* β-nickel monoaluminide, (001) in-plane biaxial strain of +1%, no out-of-plane cell relaxation: revPBE near-Fermi-level density of states (DOS, window half-width ≈ 0.2 eV) 0.439 states/eV per atom, ⟨vF⟩ 7.074 10⁵ m/s
* tetragonal PbAgLa2Sb4 (P-4m2, No. 115): DFT-PBE near-Fermi-level density of states (DOS, window half-width ≈ 0.2 eV) 0.358 states/eV per atom
* rhombohedral Cu3InO2 (R-3m, No. 166): LDA (VWN) near-Fermi-level density of states (DOS, window half-width ≈ 0.2 eV) 0.071 states/eV per atom
* merenskyite (palladium ditelluride), uniaxial [1-100] strain of +2%: DFT-PBE near-Fermi-level density of states (DOS, window half-width ≈ 0.2 eV) 0.499 states/eV per atom, elastic strain energy 1.578 meV per atom, applied uniaxial stress (σ > 0 for tension) 1.185 GPa
* layered lithium nickel dioxide (R-3m, No. 166): DFT-PBEsol (remark: doubtful: the average over energy may be far from the value at the Fermi level itself, and can even change the other way) near-Fermi-level density of states (DOS, window half-width ≈ 0.2 eV) 0.607 states/eV per atom
* trigonal BiHgS2 (P3m1, No. 156): rev-vdW-DF2 near-Fermi-level density of states (DOS, window half-width ≈ 0.2 eV) 0.419 states/eV per atom, ⟨vF⟩ 4.330 10⁵ m/s
* rhombohedral Ag6YLu (R-3m, No. 166): DFT-r2SCAN near-Fermi-level density of states (DOS, window half-width ≈ 0.2 eV) 0.532 states/eV per atom
* orthorhombic FeInNP (Pmm2, No. 25), +1.5% (001) biaxial strain: DFT-r2SCAN near-Fermi-level density of states (DOS, window half-width ≈ 0.2 eV) 0.497 states/eV per atom, ⟨vF⟩ 3.942 10⁵ m/s
* Ag2PdGe (P3m1), at 5 GPa: DFT-PBE (remark: doubtful: the k-mesh, or the interpolation on it, may be too coarse) near-Fermi-level density of states (DOS, window half-width ≈ 0.2 eV) 0.348 states/eV per atom, ⟨vF⟩ 6.909 10⁵ m/s
* cubic SnZn2Hg (F-43m, No. 216), at 4 GPa: PBE+D3(BJ) (remark: doubtful) near-Fermi-level density of states (DOS, window half-width ≈ 0.2 eV) 0.349 states/eV per atom
* MgInTe2I (P2/m), on the lattice of MgInSe2I: PBE+rVV10L near-Fermi-level density of states (DOS, window half-width ≈ 0.2 eV) 0.220 states/eV per atom
* cubic SnCoLa2O6 (Fm-3m, No. 225): DFT-PBEsol near-Fermi-level density of states (DOS, window half-width ≈ 0.2 eV) 0.615 states/eV per atom, spin polarisation of the electronic states near the Fermi level -80.78 %, largest on-site spin moment 2.417 μB
* Heusler Fe2MnGe: DFT (LDA) near-Fermi-level density of states (DOS, window half-width ≈ 0.2 eV) 1.010 states/eV per atom, ⟨vF⟩ 1.366 10⁵ m/s, spin polarisation of the electronic states near the Fermi level 94.53 %, largest on-site spin moment 2.376 μB
* rhombohedral WSnLi2Se6 (R3, No. 146), in the Li2SnWS6 lattice: DFT-PBE near-Fermi-level density of states (DOS, window half-width ≈ 0.2 eV) 0.284 states/eV per atom
* rhombohedral Al4AgNi2Ru (R-3m, No. 166), +1.2% (0001) biaxial strain: DFT-PBE near-Fermi-level density of states (DOS, window half-width ≈ 0.2 eV) 0.316 states/eV per atom, elastic strain energy 3.390 meV per atom, direction-averaged in-plane stress σip (positive for tension) 3.368 GPa
* monoclinic NiPt2ZrGe4 (Pm, No. 6), uniaxial [010] strain of -2%: DFT-r2SCAN near-Fermi-level density of states (DOS, window half-width ≈ 0.2 eV) 0.450 states/eV per atom